## Tl3MoH5TeO9 (space group P1, triclinic)
r2SCAN+rVV10 results
low-frequency dielectric constant: 13.7

## TlSCN (space group Pbcm, orthorhombic)
r2SCAN+rVV10 results
low-frequency dielectric constant: 17.1

## MgSnP2 (space group P-4m2)
DFT-r2SCAN results
low-frequency dielectric constant: 11.0

## α-LiMgP
DFT-r2SCAN results
low-frequency dielectric constant: 10.7

## strontiofluorite (SrF2)
DFT-HSE06 results
low-frequency dielectric constant: 7.2
expt.: static permittivity 6.45 (single crystal, 300 K, at 8.5 GHz)

## PbGeBr2Cl2 (space group P21, monoclinic)
r2SCAN+rVV10 results
low-frequency dielectric constant: 25.4

## half-Heusler LiCdSb
DFT-r2SCAN results
low-frequency dielectric constant: 19.8

## SiO2 (space group I-42d, tetragonal)
r2SCAN+rVV10 results
low-frequency dielectric constant: 3.8
expt.: SiO2 (amorphous, quartz glass): static permittivity 3.8

## Bi(BF4)F2 (space group P1, triclinic)
r2SCAN+rVV10 results
low-frequency dielectric constant: 13.6

## TiGeO4 (space group P21/c, monoclinic)
DFT-r2SCAN results
low-frequency dielectric constant: 130.2

## NaCu2NbS4 (space group P-42m, tetragonal)
r2SCAN+rVV10 results
low-frequency dielectric constant: 5.3

## BaSrTh2N4 (space group P-6m2)
r2SCAN+rVV10 results
low-frequency dielectric constant: 45.4